We ran N12-SX on a Cr dopant on a Mo site (site 1 of 3) in SnMo3S7Te (P3m1) (site fraction 1/9) and found that its net spin moment of the cell is 0.099 μB and its largest spin moment on one atom is 1.853 μB. We ran PET-OMat-S (machine-learned potential) on IrMnHf2 (P4/mmm) and found that its bulk modulus is 186 GPa.